Simulation summary

Task: estimate the r2SCAN result for GeSbSiTeZr2 in Pmm2.
Answer: crystallographic density D_x 6.99 g cm⁻³, E_hull (compound itself excluded from the hull) 42 meV per atom, cohesive energy per atom 4.86 eV atom⁻¹ and DOS at E_F 0.27 per eV per atom

Task: estimate the r2SCAN result for Be2S3Zn in Cmc2_1.
Answer: crystallographic density D_x 3.11 g cm⁻³, E_hull (compound itself excluded from the hull) 14 meV per atom and cohesive energy per atom 4.12 eV atom⁻¹